CoSi4 (P3121), Fe substituting for Co, 1 in 6; r2SCAN+rVV10; density of states within about 0.4 eV of the Fermi level: 0.209 states/eV per atom